First-principles data

When V_OH defect (one H inside an O vacancy) in a-In-Ga-Zn-O with In:Ga:Zn = 4:1:1 (site mean, E_F set to the CBM, μ values = ½E(O2) and ½E(H2)) is calculated with HISS (remark: a learned potential made the glass; not checked against measurements; some of its traps are shallow in r2SCAN, and may ionise in a larger cell), the formation energy (charge -1) is 4.92 eV.
We ran transition-state theory on r2SCAN+rVV10 on the reaction C4H10O3P* + H2O → BuPO3H2 + OH* at a full inhibitor layer of butylphosphonic acid (bound by BuPO3H2 + OH* → PC4H10O3* + H2O; 3.4 per nm²) on a-TiO2 slab with 4.1 surface OH per nm² (in-plane cell area 1.46 nm², pressure of the gas 10 Pa) (remark: this method missed its lab check on layers' densities and losses; an unconfirmed saddle; one patch of a glass that a learned potential made; the products lie above the transition state; the saddle covers only an earlier part of the step; the saddle covers only part of the step; the top comes before the co-reactant splits; with estimated vibrations) and found that its Arrhenius activation energy of the reaction from the adsorbed state (250 °C) is 0.77 eV, its log10 of the prefactor of the reaction from the adsorbed state in s⁻¹ (250 °C) is 14.7, its log10 of the rate constant of the reaction from the adsorbed state in s⁻¹ (250 °C) is 7.4 and its log10 of the reaction probability per collision (250 °C) is -14.0.
When a Si atom (bonded to 4 O at 1.61 to 1.62 Å; 4.9 Å into the amorphous SiO2 from the interface) in a stack of SiO2 on Si(111) (model 2) is calculated with HSE06 ΔSCF (remark: atoms' shifts narrowly missed their lab check; one small model of the interface; the frozen core made Si's shifts 12% too large in test molecules; includes this model's interface dipole), the core-level Si 2p binding-energy shift (relative to the mean line inside the Si) is 3.85 eV.
When the SiCl2CH3(a) → SiClCH3(a) + Cl(a) step on the C49-TiSi2(021) slab terminated by Si (bulk cell with a < c < b) is calculated with RPBE//rev-vdW-DF2 (remark: not checked against measurements), the reaction energy (each species adsorbed separately) is -0.38 eV.